First-principles data

Compound  Space group  System  Theory  Computed lowest direct bandgap [eV]
cubic Rb2S  -  -  GW (G0W0@PBE)  4.040
Sc2InGaO6  P-3m1  -2% biaxial strain in the (0001) plane  DFT (PBE)  2.542